DFT results

Formula & System & Method & Remark & ε$_{vert}$(-2→-1) − E$_{VBM}$ [eV] & -2 → -1 charge transition level below the conduction band bottom, atoms fixed in the relaxed structure of charge state -2 [eV] \\
\hline
a-GaO (atomic ratio Ga:O = 40:60) & $\mathrm{In_{Ga}}$, site average & HSE06 & this method missed its lab check; a learned potential made the glass & 2.03 & 1.70 \\